First-principles data

compound & case & functional & remark & result \\
\hline
amorphous Si3N4 with 4.3 NH2 and 4.3 NH per nm² & reaction N-H* + MoCl5 → N-MoCl4* + HCl at a full inhibitor layer of butylamine (bound by BuNH2 → C4H11N*; 1.7 per nm²), 1.16 nm² cell & r2SCAN+rVV10 & not checked against measurements; an unconfirmed saddle; its edge-sharing tetrahedra may be unusually reactive; one patch of a glass that a learned potential made; the slab has a lower form & saddle-point energy relative to the isolated reactants -1.82 eV; energy barrier with respect to the adsorbed state 0.64 eV; shift of the transition-state energy by the inhibitor, inhibited less uninhibited surface, each at its best site -0.82 eV \\
amorphous SiO2 film surface with an areal OH density of 4.1/nm² & reaction O-[C3H9Si]* + Hf(MeCp)2Me2 → O-Hf(MeCp)2Me* + [C3H9Si]Me (Hf(MeCp)2Me2 = dimethylbis(methylcyclopentadienyl)hafnium) at a full inhibitor layer of (dimethylamino)trimethylsilane (bound by SiMe3(NMe2) + H* → SiC3H9* + C2H7N; 2.8 per nm²), in-plane cell area 1.45 nm² & optB88-vdW//r2SCAN+rVV10 & not checked against measurements; a higher saddle may lie on the way; one patch of a glass that a learned potential made; the slab has a lower form & saddle-point energy relative to the isolated reactants 2.21 eV; energy barrier with respect to the adsorbed state 3.09 eV \\
clean Ru(0001) & reaction Ru(C6H6)(chd) → Ru(chd)* + C6H6* (Ru(C6H6)(chd) = (benzene)(1,3-cyclohexadiene)ruthenium) at a full inhibitor layer of butanethiol (bound by BuSH → C4H9S* + ½ H2; 5.7 per nm²), less one molecule per cell,, in-plane cell area 1.57 nm² & r2SCAN+rVV10 & not checked against measurements; a structure isn't fully relaxed; from a constrained structure, not a true saddle; the true top may be higher & saddle-point energy relative to the isolated reactants 1.36 eV; energy barrier with respect to the adsorbed state 2.01 eV; shift of the transition-state energy by the inhibitor, inhibited less uninhibited surface, each at its best site 4.45 eV \\
clean W(110) & reaction Ru(EtCp)2 → Ru(EtCp)* + EtCp* (Ru(EtCp)2 = bis(ethylcyclopentadienyl)ruthenium) at a full inhibitor layer of butanal (bound by butanal → C4H7O* + ½ H2; 4.0 per nm²), in-plane cell area 1.48 nm² & rev-vdW-DF2//r2SCAN+rVV10 & not checked against measurements; from a constrained structure, not a true saddle; the inhibitors move aside, over an unknown barrier & saddle-point energy relative to the isolated reactants 5.27 eV; energy barrier with respect to the adsorbed state 5.84 eV; shift of the transition-state energy by the inhibitor, inhibited less uninhibited surface, each at its best site 8.16 eV \\
amorphous Al2O3 film surface with an areal OH density of 7.2/nm² & reaction BuCCH → C6H9* + H* (by C-H scission; BuCCH = 1-hexyne), in-plane cell area 1.11 nm² & ωB97M-V//r2SCAN+rVV10 & r2SCAN+rVV10 missed its lab check on barriers; a lower path may exist; one patch of a glass that a learned potential made; the slab has a lower form & saddle-point energy relative to the isolated reactants 0.61 eV \\